Simulation summary

Within LDA + Kubo-Greenwood on PBEsol geometries, a random distribution of Al on the Co sublattice of CoAl (cobalt monoaluminide) in Pm3̄m, cubic (2.8 per 100 lattice sites, or 6% of the Co sites, atoms at rest, averaged over directions) (remark: not checked against measurements; over 15% unsure, as the sampled cells differ; the extrapolation to zero broadening is over 20% unsure) is found to have a residual resistivity ρ0 of 45.6 micro-ohm cm and a residual electrical resistivity normalized by defect concentration of 16 μΩ cm per % of sites. A random distribution of Ti on the Al sublattice of TiAl (titanium monoaluminide) in P4/mmm, tetragonal (11.8 per 100 lattice sites, or 24% of the Al sites, atoms at rest, averaged over directions) was studied in PBEsol + Kubo-Greenwood (remark: not checked against measurements), where its residual resistivity ρ0 equals 123 micro-ohm cm and its residual electrical resistivity normalized by defect concentration equals 10 μΩ cm per % of sites. Within r2SCAN + Kubo-Greenwood on PBEsol geometries, randomly placed V vacancies in V3Si in Pm-3n (6.2 per 100 lattice sites, or 8% of the V sites, atoms at rest, averaged over directions) (remark: not checked against measurements) is found to have a residual resistivity ρ0 of 114 micro-ohm cm and a residual electrical resistivity normalized by defect concentration of 18 μΩ cm per % of sites. Within LDA + Kubo-Greenwood on PBEsol geometries, a random distribution of interstitial carbon in TiSi₂ (titanium disilicide) in Fddd, orthorhombic (2.9 per 100 lattice sites, atoms at rest, averaged over directions) (remark: not checked against measurements) is found to have a residual resistivity ρ0 of 55.1 micro-ohm cm and a residual electrical resistivity normalized by defect concentration of 19 μΩ cm per % of sites. Within LDA + Kubo-Greenwood on PBEsol geometries, amorphous Al₃Sc (a-Al₃Sc) (melt-quenched, atoms at rest) (remark: the same calculation in r2SCAN missed its lab check on glasses; a learned potential made the glass) is found to have a residual resistivity ρ0 of 111 micro-ohm cm. Within PBEsol + Kubo-Greenwood, a random distribution of Cl on the N sublattice of HfN (hafnium(III) nitride) in Fm3̄m, cubic (2.9 per 100 lattice sites, or 6% of the N sites, atoms at rest, averaged over directions) (remark: not checked against measurements) is found to have a residual resistivity ρ0 of 15.2 micro-ohm cm and a residual electrical resistivity normalized by defect concentration of 5.3 μΩ cm per % of sites. amorphous Ta₂N (a-Ta₂N) (melt-quenched, atoms at rest) was studied in PBEsol + Kubo-Greenwood (remark: the same calculation in r2SCAN missed its lab check on glasses; a learned potential made the glass), where its residual resistivity ρ0 equals 202 micro-ohm cm. amorphous W₂N (a-W₂N) (melt-quenched, atoms at rest) was studied in LDA + Kubo-Greenwood on PBEsol geometries (remark: the same calculation in r2SCAN missed its lab check on glasses; a learned potential made the glass), where its residual resistivity ρ0 equals 176 micro-ohm cm. Within LDA + Kubo-Greenwood on PBEsol geometries, a random distribution of interstitial nitrogen in WSi₂ (tungsten silicide) in I4/mmm, tetragonal (3.2 per 100 lattice sites, atoms at rest, averaged over directions) (remark: not checked against measurements; over 15% unsure, as the sampled cells differ; the extrapolation to zero broadening is over 20% unsure; the cells have too few levels near the Fermi level for a sure extrapolation; the host has few or slow carriers, so it may be off severalfold) is found to have a residual resistivity ρ0 of 227 micro-ohm cm and a residual electrical resistivity normalized by defect concentration of 72 μΩ cm per % of sites. Within LDA + Kubo-Greenwood on PBEsol geometries, a random distribution of Ru on the Ta sublattice of TaC (tantalum(IV) carbide) in Fm3̄m, cubic (2.9 per 100 lattice sites, or 6% of the Ta sites, atoms at rest, averaged over directions) (remark: not checked against measurements) is found to have a residual resistivity ρ0 of 48.6 micro-ohm cm and a residual electrical resistivity normalized by defect concentration of 17 μΩ cm per % of sites. A random distribution of interstitial oxygen in RhAl (rhodium aluminide) in Pm3̄m, cubic (11.8 per 100 lattice sites, atoms at rest, averaged over directions) was studied in r2SCAN + Kubo-Greenwood on PBEsol geometries (remark: not checked against measurements; not fully relaxed), where its residual resistivity ρ0 equals 242 micro-ohm cm and its residual electrical resistivity normalized by defect concentration equals 21 μΩ cm per % of sites. Within LDA + Kubo-Greenwood on PBEsol geometries, randomly placed Rh atoms on Si sites in RhSi in P213 (6.2 per 100 lattice sites, or 12% of the Si sites, atoms at rest, averaged over directions) (remark: not checked against measurements; may be somewhat high, as the method gives the perfect crystal a resistivity too; the host has few or slow carriers, so it may be off severalfold) is found to have a residual resistivity ρ0 of 183 micro-ohm cm and a residual electrical resistivity normalized by defect concentration of 29 μΩ cm per % of sites. Within LDA + Kubo-Greenwood on PBEsol geometries, a random distribution of C on the N sublattice of ZrN (zirconium(III) nitride) in Fm3̄m, cubic (5.8 per 100 lattice sites, or 12% of the N sites, atoms at rest, averaged over directions) (remark: not checked against measurements) is found to have a residual resistivity ρ0 of 3.3 micro-ohm cm and a residual electrical resistivity normalized by defect concentration of 0.57 μΩ cm per % of sites. A random distribution of Si on the Hf sublattice of HfSi (hafnium monosilicide) in Pnma, orthorhombic (6.2 per 100 lattice sites, or 12% of the Hf sites, atoms at rest, averaged over directions) was studied in r2SCAN + Kubo-Greenwood on PBEsol geometries (remark: not checked against measurements; spin-orbit coupling, which is left out, would probably raise it; many defects may have changed form on relaxing; not fully relaxed), where its residual resistivity ρ0 equals 155 micro-ohm cm and its residual electrical resistivity normalized by defect concentration equals 25 μΩ cm per % of sites. Within LDA + Kubo-Greenwood on PBEsol geometries, a random distribution of Al on the Lu sublattice of Al₂Lu in Fd3̄m, cubic (5.9 per 100 lattice sites, or 18% of the Lu sites, atoms at rest, averaged over directions) (remark: not checked against measurements) is found to have a residual resistivity ρ0 of 69.1 micro-ohm cm and a residual electrical resistivity normalized by defect concentration of 12 μΩ cm per % of sites. amorphous MoSi₂ (a-MoSi₂) (melt-quenched, atoms at rest) was studied in PBEsol + Kubo-Greenwood (remark: the same calculation in r2SCAN missed its lab check on glasses; the true value may be far higher, owing to localization; such Si-rich glasses come out far too low; a learned potential made the glass), where its residual resistivity ρ0 equals 388 micro-ohm cm. A random distribution of interstitial oxygen in Pd₂Si (dipalladium silicide) in P6̄2m, hexagonal (5.8 per 100 lattice sites, atoms at rest, averaged over directions) was studied in LDA + Kubo-Greenwood on PBEsol geometries (remark: not checked against measurements; part may come from the host's own distortion; many defects may have changed form on relaxing; a cell changed shape, which a film might not allow), where its residual resistivity ρ0 equals 144 micro-ohm cm and its residual electrical resistivity normalized by defect concentration equals 25 μΩ cm per % of sites. A random distribution of interstitial nitrogen in IrAl in Pm3̄m, cubic (2.8 per 100 lattice sites, begun on the site that a learned potential chose, atoms at rest, averaged over directions) was studied in LDA + Kubo-Greenwood on PBEsol geometries (remark: not checked against measurements; the extrapolation to zero broadening is over 20% unsure; spin-orbit coupling, which is left out, would probably raise it; the interstitials may not be on their most stable site; another site could change it twofold or more; many interstitials left their starting site), where its residual resistivity ρ0 equals 73.4 micro-ohm cm and its residual electrical resistivity normalized by defect concentration equals 26 μΩ cm per % of sites. Within PBEsol + Kubo-Greenwood, a random distribution of Pt on the Si sublattice of PtSi (platinum monosilicide) in Pnma, orthorhombic (12.0 per 100 lattice sites, or 24% of the Si sites, atoms at rest, averaged over directions) (remark: not checked against measurements; the perfect host distorts too; part may come from the host's own distortion; the lattice partly rebuilt itself on relaxing; a cell changed shape, which a film might not allow) is found to have a residual resistivity ρ0 of 162 micro-ohm cm and a residual electrical resistivity normalized by defect concentration of 14 μΩ cm per % of sites.